We ran optB88-vdW//r2SCAN+rVV10 on the reaction N-[C4H8O]* + Mo(NtBu)2(NMe2)2 → N-Mo(NtBu)2(NMe2)* + [C4H8O]NMe2* (Mo(NtBu)2(NMe2)2 = bis(tert-butylimido)bis(dimethylamido)molybdenum) at a full inhibitor layer of butanal (bound by butanal → C4H8O*; 0.9 per nm²) on a-Si3N4 slab terminated by NH2 (4.3 nm⁻²) and NH (4.3 nm⁻²) (A = 1.16 nm² per cell) (remark: not checked against measurements; crowded by its periodic images; from a constrained structure, not a true saddle; its edge-sharing tetrahedra may be unusually reactive; one patch of a glass that a learned potential made; the slab has a lower form) and found that its energy barrier with respect to the adsorbed state is 5.29 eV.

When the reaction Si-H* + Ru(EtCp)(dmpd) → Si-Ru(EtCp)* + Hdmpd (ligand exchange on a hydrogen-ended surface; dmpd = 2,4-dimethylpentadienyl) on silicon (100)-(2×1) surface, dimer dangling bonds each saturated by one H (A = 1.18 nm² per surface cell) is calculated with HSE06-D3(BJ)//r2SCAN+rVV10 (remark: not checked against measurements), the activation energy with respect to the adsorbed reactant is 1.37 eV, the ΔE‡ measured from the infinitely separated reactants is 0.63 eV, the reverse barrier from the adsorbed products is 1.45 eV and the overall energy barrier including desorption (largest rise from any state to a later one) is 1.59 eV.

When the reaction Mo(cht)(CO)3 → Mo(cht)(CO)2* + CO (Mo(cht)(CO)3 = tricarbonyl(cycloheptatriene)molybdenum) on methylated amorphous SiO2 with 2.8 × 10¹⁴ Si-CH3/cm² and 1.4 × 10¹⁴ OH/cm² (SiOCH model) (A = 1.45 nm² per cell) is calculated with optB88-vdW//r2SCAN+rVV10 (remark: r2SCAN+rVV10 missed its lab check on barriers; one patch of a glass that a learned potential made; the slab may have a lower form), the energy barrier with respect to the adsorbed state is 1.75 eV and the transition-state level, with the zero of energy at the separated reactants is 0.75 eV.

When the reaction Ge2H6(g) + Cl* → GeH3* + GeH3Cl(g) (exchange with a surface group; the two bonds swap partners) at a surface Ge atom next to Si on Si(001) surface with a 2×1 surface unit cell and Cl termination (A = 2.36 nm² per surface cell) is calculated with ωB97M-V//r2SCAN+rVV10 (remark: not checked against measurements; a lower path may exist), the activation energy with respect to the adsorbed reactant is 2.13 eV, the ΔE‡ measured from the infinitely separated reactants is 1.86 eV and the reverse barrier from the adsorbed products is 2.33 eV.

We ran optB88-vdW//r2SCAN+rVV10 on the reaction O-H* + Ru(dmpd)2 → O-Ru(dmpd)* + Hdmpd (Ru(dmpd)2 = bis(2,4-dimethylpentadienyl)ruthenium) on a-WO3 with 4.1 OH/nm² (W native oxide model) (A = 1.46 nm² per cell) (remark: r2SCAN+rVV10 missed its lab check on barriers; a lower path may exist; one patch of a glass that a learned potential made; the saddle may be that of another motion) and found that its energy barrier with respect to the adsorbed state is 0.37 eV and its transition-state level, with the zero of energy at the separated reactants is -0.98 eV.

When the reaction O-HfI3* + H2O → O-HfI2(OH)* + HI (co-reactant's ligand exchange; following O-H* + HfI4 → O-HfI3* + HI; the grafted Hf is bonded to two O and one OH of the surface) on hydroxylated monoclinic HfO2(-111), with 2.3 terminal OH and 2.3 bridging OH per nm² (1.31 nm² cell) is calculated with RPBE//r2SCAN+rVV10 (remark: r2SCAN+rVV10 missed its lab check on barriers; the barrier may be largely the molecule's release from another site), the activation energy with respect to the adsorbed reactant is 1.34 eV, the ΔE‡ measured from the infinitely separated reactants is 0.35 eV, the backward barrier from an intermediate is 0.21 eV and the overall energy barrier including desorption (largest rise from any state to a later one) is 1.34 eV.

When the reaction Si-O + NH3 → Si-NH2 + H-O of one molecule with one Si-O bond in a-MgSiO3 (attack at the Si of one SiO4 unit, 1.63 Å bond taken as typical, leaving O shared by 2 Si with a bridging angle of 125°) is calculated with rev-vdW-DF2 on r2SCAN+rVV10 geometries (remark: barely checked against measurements; a learned potential made the glass; other bonds change too; probably about 0.2 eV too low, to judge by coupled cluster on molecules; the search is unsure in glasses with a metal; includes the molecule's move from another atom, where it may react more easily), the transition-state energy above the molecule's lowest state beside the bond is 3.74 eV.

When the reaction [C5H4N]* + Ru(PhEt)(Et-chd) → [C5H4N]Ru(PhEt)* + Et-chd (Ru(PhEt)(Et-chd) = (1-ethyl-1,4-cyclohexadiene)(ethylbenzene)ruthenium) at a full inhibitor layer of pyridine (bound by pyridine → C5H4N* + ½ H2; 4.5 per nm²) on clean TiN (100) facet (A = 1.78 nm² per cell) is calculated with optB88-vdW//r2SCAN+rVV10 (remark: not checked against measurements; from a constrained structure, not a true saddle; its electronic state is in doubt), the energy barrier with respect to the adsorbed state is 6.14 eV.